Calculated properties

HSE06+D3(BJ) run on ThBrCl (P21/m), sheet, 2 layers finished: calculated band gap = 0.00 eV
hybrid DFT (HSE06) run on Cd5SSe4 (I-4m2), (100) surface, 4.3 Å film finished: calculated band gap = 2.76 eV
AM05 run on Y3Co2Sn3 (C2/m), (010) surface, 10.8 Å film finished: work function = 3.67 eV
PET-OMat-S (machine-learned potential) run on RuRh4Pt4 (I4/mmm), (100) surface, 16.3 Å film finished: surface energy = 2.18 J/m²
hybrid DFT (HSE06) run on CaMgPd, (100) film, ca. 14 Å thick, outermost magnesium exchanged for cadmium finished: work function = 3.80 eV
r²SCAN+SOC run on CdSn4Te5 (I4/mmm, tetragonal), neutral cadmium antisite on the tellurium site (next to 4 Cd and 2 Sn), 50-atom supercell finished: density of states within about 0.4 eV of the Fermi level = 0.196 states/eV per atom
hybrid DFT (HSE06) run on TaMoS2Se2, iodine atom occupying a sulfur lattice site (next to 2 Mo and 1 Ta) in a sheet, 1/12 substitution (remark: doubtful) finished: work function = 5.63 eV
DFT (r2SCAN) run on ZnSnO3 (R-3c) finished: mean electron mass = 0.21 electron masses